{"compound": "PF₃-precovered Rh(111) (3.0 PF₃ per nm²) with adsorbed (CH₃)₂NNH₂", "system": "surface cell area 1.01 nm²", "method": "optB88-vdW//rev-vdW-DF2", "remark": "the same calculation in rev-vdW-DF2 missed its lab check on clean surfaces", "adsorption energy E_ads (negative = bound) [eV]": -2.12, "shift in adsorption energy vs. the clean surface (positive if weaker) [eV]": -0.40}
{"compound": "SiHMe3 adsorbed on amorphous Al2O3 with 7.2 F per nm²", "system": "coverage 0.90 per nm², intact", "method": "ωB97M-V//r2SCAN+rVV10", "remark": "not checked against measurements; one small patch, and a learned potential made the glass; the surface is metastable, as it has a lower form", "adsorption energy (negative if bound) [eV]": -0.89}
{"compound": "iPrOH adsorbed on aminated monoclinic HfO2(001), with 3.8 bridging NH2 and 3.8 bridging OH per nm²", "system": "adsorbed without dissociation, 0.95/nm²", "method": "ωB97M-V//r2SCAN+rVV10", "remark": "not checked against measurements; the surface is metastable, as it has a lower form", "adsorption energy (negative if bound) [eV]": -1.19}
{"compound": "CH3OH adsorbed on Mo(110) precovered with 12.5 CO per nm²", "system": "1.12 nm² cell", "method": "r2SCAN+rVV10//rev-vdW-DF2", "remark": "the same calculation in rev-vdW-DF2 missed its lab check on clean surfaces", "adsorption energy E_ads (negative = bound) [eV]": -0.93, "shift in adsorption energy vs. the clean surface (positive if weaker) [eV]": 0.03}
{"compound": "adsorbed [Al(N(CH₃)₂)2(acac)] on the aluminum/ruthenium-terminated (110) surface of RuAl", "system": "acac: acetylacetonate", "method": "r2SCAN+rVV10//rev-vdW-DF2", "remark": "the same calculation in rev-vdW-DF2 missed its lab check; the slab's lower magnetic state isn't used", "adsorption energy E_ads (negative = bound) [eV]": -3.36, "formation energy referenced to solid Al and gas-phase CH₄, H₂O, NH₃ and H₂ [eV]": 4.53}
{"compound": "chd adsorbed on Ru(0001) precovered with 1.9 (Cp) per nm²", "system": "1.59 nm² cell, chd: 1,3-cyclohexadiene", "method": "r2SCAN+rVV10//rev-vdW-DF2", "remark": "the same calculation in rev-vdW-DF2 missed its lab check on clean surfaces", "adsorption energy E_ads (negative = bound) [eV]": -2.42}